Boltzmann equation in r2SCAN+U gives CuCrSbO6 (space group P42nm) (remark: without scattering by spins) a ratio of the best direction's lattice thermal conductivity to the worst's at 300 K by the Boltzmann equation in r2SCAN+U of 1.13, a lattice thermal conductivity in its worst direction at 300 K by the Boltzmann equation in r2SCAN+U of 13.61 W/(m K) and a mean lattice thermal conductivity in r2SCAN+U at 300 K of 14.2 W/(m K). the Boltzmann equation for a metal (r2SCAN, scaled by Ziman's formula, with PBEsol's spin-orbit correction) gives 211 MAX phase Hf2AlC a phonon-limited resistivity at 77 K by Ziman's formula in r2SCAN, with any correction for spin-orbit coupling of 2.24 μΩ cm. r²SCAN gives Na4CrO5 (space group I4) a bulk modulus of 51 GPa. Experimentally, Al0.5Ga0.5As (alloy, F-43m) has a thermal conductivity of 11 W/(m K) (alloy). Boltzmann equation in r2SCAN+rVV10 gives CuPt-ordered GaAlAs2 (space group R3m) a share of the lattice thermal conductivity that is tunnelling between modes at 300 K by the Boltzmann equation in r2SCAN of 0.15 %, a ratio of the best direction's lattice thermal conductivity to the worst's at 300 K by the Boltzmann equation in r2SCAN of 1.17, a lattice thermal conductivity in its worst direction at 300 K by the Boltzmann equation in r2SCAN of 39.65 W/(m K), a mean width of the phonons, as a share of their frequency, in r2SCAN with dispersion forces at 300 K of 0.3 % and a mean lattice thermal conductivity at 300 K by the Boltzmann equation in r2SCAN of 44.01 W/(m K). r²SCAN gives Ti3GeN (space group Cmcm) a resistivity at 300 K of a square wire 8 nm wide in r2SCAN, with any correction for spin-orbit coupling of 23.0 μΩ cm, a Drude lifetime of the electrons at 300 K in r2SCAN, with any correction for spin-orbit coupling of 15.0 fs, a phonon-limited resistivity at 77 K by Ziman's formula in r2SCAN, with any correction for spin-orbit coupling of 2.61 μΩ cm, a plasma energy in r2SCAN, with any correction for spin-orbit coupling of 3.26 eV, a rise of the phonon-limited resistivity with temperature at 300 K of 0.415 % per K and a ratio of the highest to the lowest resistivity by direction in r2SCAN, with any correction for spin-orbit coupling of 4.32. r²SCAN gives DyTl7 (space group Fm-3m) an energy of formation of -0.12 eV per atom. r²SCAN predicts that Ba8Ga8O19 (space group C2/m) has an energy of formation of -2.42 eV per atom. r²SCAN predicts that TlFe2Cl6 (space group P-31m) has a density of 3.58 g/cm³, an energy above competing phases of 15 meV/atom and a cohesive energy of 3.28 eV/atom.